Benchmark for Sr2InSbO6 (Fm-3m)

Density
- calculated, r²SCAN: 6.24 g/cm³
- expt.: 6.34 g/cm³ (cubic)